Calculated properties

crystal	space group	case	theory	remark	result
fragmentation of adsorbed Ti(CH3)Cl3 into adsorbed Ti(CH2)Cl3 and one hydrogen adatom on the Si-terminated (111) face of C54 TiSi2 precovered with chlorine at an areal density of 10.3 atoms/nm²	-	simulation cell of 1.36 nm² in the surface plane	RPBE//rev-vdW-DF2	the surface itself rearranges; the layer rearranges into a lower form than its reference; it may split as it lands; the layer has a lower arrangement that the search missed; counts from the reactant's rearranged layer; the top may be too high, as its layer is in a higher form than the reactant's; may include a further rebuilding of the surface; the reactant is unbound in this method, so this means little	activation barrier relative to the adsorbed reactant 2.61 eV
Mo	Im-3m	F-S pair (F off-centre on a vacant Mo site and S on Mo's site), 108-site supercell, 2.60 Å apart, on lattice sites 3.15 Å apart, sharing no host neighbours, F beside 4 Mo	r²SCAN	-	change in relaxation volume upon pair formation 3.3 Å3; largest shift in position of any host atom 0.10 Å; net Bader charge of fluorine -0.80 e; shortest fluorine-molybdenum distance 2.29 Å; displacement of F from the ideal lattice site 1.32 Å; net Bader charge of sulfur -1.01 e
monoclinic (P21/c) ZrO2 with Sn on 6.25% of the cation sites	-	clamped to the polar phase's (001) plane at +2% biaxial strain, in its own lowest orientation, one quasi-random Zr30Sn2O64 cell	LDA	not checked against measurements	energy relative to the polar o-phase (Pca2_1) film -65.2 meV per formula unit
interstitial H in amorphous In-W oxide (In:W = 14:1)	-	156-atom sample no. 5	HSE	a learned potential made the glass; the activation energy is too high, to judge by measurements on In-Ga-Zn oxides	percolation barrier for migration, referenced to the deepest site, charge +1 1.39 eV
wurtzite aluminum nitride	-	point defect Al(N), spin state with total moment 2 μB for defect charge 0 and 1 μB for defect charge -1	DD-r2SCAN	-	generalized coordinate change ΔQ, charge states 0/-1 1.50 amu^½ Å; ΔR_max between charge states 0 and -1 0.12 Å
a-InGaO (In:Ga = 2:1)	-	Ga atom (bonded to 4 O; 3.09 Å from the defect) at interstitial H (charge +1; as a hydroxyl; nearest metals In at 2.5 Å, In at 2.7 Å, In at 2.7 Å, In at 2.8 Å and In at 2.9 Å)	HSE06 on r2SCAN geometries	such values missed their lab check; a learned potential made the glass	⁷¹Ga quadrupole coupling constant (C_Q) 16.2 MHz
α-cristobalite SiO2(101) with 4.9 single silanols per nm²	-	band of the O-H stretch of weakly hydrogen-bonded OH bonded to Si (the lower in wavenumber of 2 such; one mode per cell) at the reacting site after the step O-H* + HfCp2Me2 → O-Hf(C5H5)2Me* + CH4, 1.6 nm² cell	rev-vdW-DF2	the product may have lower forms	bond length averaged over the stretching bonds 0.980 Å
gas-phase ion-pair formation e⁻ + Hf(NMe2)3(OSiH3) → Hf(NMe2)3⁺ + SiH3O⁻ + e⁻	-	-	PBE0-D3(BJ)//ωB97X-D3(BJ)	not checked against measurements	thermodynamic threshold (T = 0 K) 8.16 eV